First-principles data

ordered W0.5Mo0.5O3, sheet
functional: GGA-PBEsol
remark: doubtful: it includes the strain energy of another functional's geometry
formation energy from the elements: -2.01 eV atom⁻¹